1. m-HfO2, phosphorus incorporated on the oxygen sublattice (PO), O site type: 3 × Hf at mean 2.08 Å, spin polarization 0 μB at q = +5 and 1 μB at q = +4, metastable minimum used for q = +4: HSE06 (remark: it has rearranged away from the named sites; one charge is never the lowest (negative U); such values missed their lab check) relaxation energy (charge +5, from the geometry of charge +4) 2.47 eV, Huang Rhys factor (charge +5, from the geometry of charge +4) 47, effective phonon energy (charge +5, along the +5/+4 configuration coordinate) 51 meV, relaxation energy (charge +4, from the geometry of charge +5) 1.36 eV, Huang Rhys factor (charge +4, from the geometry of charge +5) 45, effective phonon energy (charge +4, along the +5/+4 configuration coordinate) 26 meV
2. β-Si3N4, osmium incorporated on the silicon sublattice (OsSi), N↑ − N↓ equivalent to 1 μB at q = -3 and 2 μB at q = -4: HISS (remark: one charge is never the lowest (negative U); the spin is unsure; an unsure charge correction; such values missed their lab check) relaxation energy (charge -3, from the geometry of charge -4) 1.23 eV, Huang Rhys factor (charge -3, from the geometry of charge -4) 27, effective phonon energy (charge -3, along the -3/-4 configuration coordinate) 40 meV, relaxation energy (charge -4, from the geometry of charge -3) 1.16 eV, Huang Rhys factor (charge -4, from the geometry of charge -3) 30, effective phonon energy (charge -4, along the -3/-4 configuration coordinate) 33 meV
3. wurtzite GaN (P63mc, No. 186), interstitial rhodium (Rh_i), N↑ − N↓ equivalent to 2 μB at q = +1 and 1 μB at q = 0: r2SCAN (remark: such values missed their lab check) relaxation energy (charge +1, from the geometry of charge 0) 0.68 eV
4. alpha-quartz SiO2, interstitial platinum (Pt_i), N↑ − N↓ equivalent to 0 μB at q = 0 and 1 μB at q = -1: HISS (remark: one charge is never the lowest (negative U); from an extrapolated curve; such values missed their lab check) relaxation energy (charge -1, from the geometry of charge 0) 2.37 eV
5. 4H-SiC, rhodium incorporated on the silicon sublattice (RhSi), at a hexagonal (h) Si lattice site, total spin moment 2 μB in the -1 charge state and 3 μB in the -2 charge state: r2SCAN (remark: such values missed their lab check) relaxation energy (charge -1, from the geometry of charge -2) 0.27 eV, Huang Rhys factor (charge -1, from the geometry of charge -2) 3.5, effective phonon energy (charge -1, along the -1/-2 configuration coordinate) 66 meV, relaxation energy (charge -2, from the geometry of charge -1) 0.28 eV, Huang Rhys factor (charge -2, from the geometry of charge -1) 3.5, effective phonon energy (charge -2, along the -1/-2 configuration coordinate) 68 meV
6. InGaZnO4 (P2/m, No. 10), selenium incorporated on the oxygen sublattice (SeO), cation-ordered structure, O site coordinated by 2 Ga + 2 Zn (mean distance 2.03 Å), total magnetic moment 0 μB for q = +2 and 1 μB for q = +1: r2SCAN (remark: one charge is never the lowest (negative U); from an extrapolated curve; such values missed their lab check) relaxation energy (charge +2, from the geometry of charge +1) 1.07 eV, relaxation energy (charge +1, from the geometry of charge +2) 2.40 eV